Crystal; Case; Method; Remark; Result
Mg diffusion along the Σ9 (114)[1-10] STGB in bcc Mo; -; DFT (PBEsol); the same calculation in r2SCAN missed its lab check; segregation energy from the energetically most favorable site in bulk molybdenum (negative if exothermic) -1.07 eV
c-In2O3; Ti dopant on an In site paired with the O self-interstitial, charge +2, spin 1/2, on the In site with 6 O at a mean 2.19 Å, about C1 symmetry, nucleus: In with 6 O at 2.08 to 2.29 Å, 3.21 Å from the atom with the most spin; HSE06 hybrid DFT; -; "CQ(¹¹⁵In) 177 MHz; EFG asymmetry (Vxx − Vyy)/Vzz 0.16; Voronoi spin population of the atom -0.001 electrons; site-projected net spin of s character (PAW sphere) -0.001 electrons; site-projected net spin of p character (PAW sphere) -0.001 electrons"